Computed values

Hf at the Σ11 (332)[1-10] symmetric tilt grain boundary in bcc Mo, one solute atom per 0.93 nm²; r2SCAN (remark: not checked against measurements); free-surface segregation energy from a substitutional site in bulk Mo (negative if bound) (solute left where the cleavage finds it) -0.43 eV